Simulation summary

HSE06 ΔSCF on r2SCAN geometries run on amorphous ternary oxide containing indium and zinc in a mole ratio of 1 to 1, Zn atom (neighbours O at 1.91, 1.95 and 1.99 Å; H at 1.64 Å; nearest metal Zn at 2.62 Å; 1.64 Å from the defect) at interstitial H (charge -1; as H on metal; nearest metals Zn at 1.6 Å, Zn at 1.7 Å, In at 3.3 Å, Zn at 3.5 Å and In at 3.6 Å) (remark: not checked against measurements; a learned potential made the glass; usually not the lowest form at this charge; without the cell's charged background, about 0.2 eV higher per unit of positive charge) finished: XPS chemical shift ΔE_b of the Zn 2p level relative to its mean in the defect-free film = -0.45 eV